Computed values

r²SCAN+U gives Ruddlesden-Popper Sr₃Mn₂O₇ a bulk over shear modulus of 1.58, a longitudinal sound speed of 7.10 km/s, a transverse sound speed of 4.15 km/s, a mean sound speed of 4.61 km/s, a Debye temperature of 598 K and a minimum lattice thermal conductivity of 1.6 W/(m K).